Simulation summary

Compound, Symmetry, Case, Functional, Surface energy γ [J m-2]
WMo3Ru4, P-6m2, "(11-20) surface, 4.1 Å film", PET-OMAD-S (machine-learned potential), 2.89